Q: What does HSE give for the Au-Sb pair (Au_Si–Sb_Si) in diamond cubic Si (charge 0, spin 1, about C3v symmetry, nucleus: Sb with 3 Si at 2.52 to 2.53 Å and 1 Au at 2.62 Å, part of the defect, 2.62 Å from the atom with the most spin) (remark: the ground state is unsure; rough, as it's sensitive to the k-mesh; the isotropic part lacks core polarization)?
A: The ¹²¹Sb HFC tensor principal value closest to zero is -87.6 MHz, the principal component of the ¹²¹Sb hyperfine A tensor with the middle absolute value is -87.6 MHz and the ¹²¹Sb principal hyperfine coupling constant of largest magnitude is -94.8 MHz.